Computed values

Formula & Symmetry & Case & Functional & Result \\
\hline
HfTa$_{2}$C$_{3}$(110) surface & I4/mmm & 4.5 Å thick layer & PET-OMAD-S (machine-learned potential) & specific surface energy 1.83 J/m^2 \\
HfZr$_{2}$N$_{3}$(010) surface & C2/m & 9.6 Å thick layer & GGA-PBEsol & work function 3.07 eV \\
MgNiO$_{2}$(11$\bar{2}$0) surface & R$\bar{3}$m & 9.0 Å thick layer & rigid-ion Morse (force field) & specific surface energy 2.04 J/m^2 \\
HgB$_{2}$CSi & Pmn2$_{1}$ & - & GGA-PBEsol & formation energy 0.43 eV atom⁻¹ \\